DFT results

GaInAsSb [R3m, rhombohedral] | GGA-PBEsol | heat of formation: -0.2 eV atom⁻¹
CuSn4 [Ccce] | PBE+rVV10L (remark: doubtful: it includes the strain energy of another functional's geometry) | heat of formation: 0.0 eV atom⁻¹
VInN2Cl2 [Cm, monoclinic] | PBE+rVV10L (remark: doubtful: it includes the strain energy of another functional's geometry) | heat of formation: -0.6 eV atom⁻¹
Ga2BiN3 [P3m1, trigonal] | GGA-PBE | heat of formation: 0.2 eV atom⁻¹
W3Ta2Ge5Si5 [Cm, monoclinic] | GGA-PBEsol | heat of formation: -0.3 eV atom⁻¹
BiSbTe3 [Cc, monoclinic] | PET-OMAD-S (machine-learned potential) | heat of formation: -0.1 eV atom⁻¹
VHf2N3 [Immm, orthorhombic], moments aligned ferromagnetically | GGA-PBEsol | heat of formation: -1.6 eV atom⁻¹
AlGaO3 [R32, rhombohedral] | SevenNet-0 (machine-learned potential) | heat of formation: -2.4 eV atom⁻¹